First-principles data

According to r²SCAN+U, Cu₂CdO₃ in Pmmn has a calculated E_g^dir of 1.90 eV.
According to DFT-HSE06, Ca₃Ti₅O₁₂ in C2/c has a calculated E_g^dir of 2.36 eV.